Calculated properties

HSE06@PBE run on monoclinic SiGeN2O (space group P21, #4), (100) facet, thickness t = 14.3 Å finished: computed band gap = 4.7 eV